Q: What does HSE06 give for Cd3SbBr2Cl (Pm)?
A: The calculated lowest direct bandgap is 1.44 eV.